Calculations on an O atom (bonded to 1 In, 1 Ga and 2 Zn; to 1 In, 1 Ga and 1 Zn without the defect; 3.92 Å from the defect) at interstitial H (charge +1; as a hydroxyl; nearest metals Zn at 2.2 Å, In at 2.6 Å, Ga at 2.7 Å, In at 2.8 Å and Ga at 2.9 Å) in glassy InGaZnO4 with HSE06 on r2SCAN geometries (remark: such values missed their lab check; a learned potential made the glass) yield a ¹⁷O C_Q of 3.00 MHz.